Computed values

Q: What does LAK on r2SCAN geometries give for an In atom (neighbours O at 2.05, 2.13, 2.14, 2.17 and 2.41 Å; nearest metal Ga at 3.05 Å; 3.35 Å from the defect) at interstitial H (charge 0; as H on metal; nearest metals Zn at 1.8 Å, Ga at 2.7 Å, Zn at 2.8 Å, Ga at 3.1 Å and Ga at 3.2 Å) in a-InGaZnO₄ (cooling rate 3 K/ps) (remark: a learned potential made the glass; the isotropic part lacks core polarization; this form is never the stable one in HSE06)?
A: The ¹¹⁵In isotropic hyperfine coupling constant is -20.1 MHz, the weakest principal hyperfine coupling to the indium-115 nucleus is -19.4 MHz, the principal value of A(¹¹⁵In) with the second-largest magnitude is -20.0 MHz and the largest-magnitude principal value of the ¹¹⁵In hyperfine tensor is -20.8 MHz.

Task: estimate the rev-vdW-DF2 result for 4L-WS₂ in the AbA-BcB-CbC-BcB configuration (sites labeled bottom to top, uppercase for anions and lowercase for cations) (remark: not checked against measurements).
Answer: calculated band gap 1.11 eV

Task: estimate the DD-r2SCAN result for a P-for-Si substitution in α-quartz silicon(IV) oxide (μ_tot(q = 0) = 1 μB, μ_tot(q = -1) = 0 μB, q = -1 in a metastable atomic configuration) (remark: one charge is never the lowest (negative U); such barriers missed their lab check, and real ones can be far lower).
Answer: classical electron capture barrier at charge 0 from the configuration coordinate diagram 0.06 eV and electron capture barrier from Marcus theory (initial charge state 0) 0.07 eV

Q: What does ωB97M-V//ωB97X-D3(BJ) give for the gas-phase ion-pair formation e⁻ + Nb(OH)4 → Nb(OH)3⁺ + OH⁻ + e⁻ (remark: not checked against measurements)?
A: The 0 K thermochemical threshold energy is 9.06 eV.